Simulation summary

When the hexagonal intermetallic MoNiCu(11-20) surface (P-6m2, hexagonal) (8.2 Å thin film) is calculated with PBEsol, the theoretical band gap is 0.00 eV.